First-principles data

According to r2SCAN meta-GGA, an O atom (bonded to 3 In and 1 Zn; 3.90 Å from the defect) at interstitial H (charge -1; as H on metal; nearest metals In at 1.8 Å, In at 2.3 Å, In at 2.5 Å, In at 3.1 Å and In at 3.1 Å) in a-InZnO (In:Zn = 5:1) (remark: such values missed their lab check; a learned potential made the glass; usually not the lowest form at this charge; includes a lasting rearrangement of the glass) has a quadrupole coupling C_Q of ¹⁷O of 3.72 MHz and a field-gradient asymmetry η of 0.42.
At the LAK on r²SCAN geometries level, an O atom (bonded to 1 Ga and 2 Zn; 1.60 Å from the defect) at an O vacancy holding two H (charge +2; as one H on metal and a hydroxyl; the missing O was bonded to 2 Ga and 2 Zn; nearest metals Ga at 1.7 Å, Ga at 2.3 Å, Zn at 2.4 Å, Zn at 2.5 Å and Ga at 3.5 Å) in a-GaZnO (Ga:Zn = 2:1) (remark: such values missed their lab check; a learned potential made the glass) shows a quadrupole coupling C_Q of ¹⁷O of -2.81 MHz.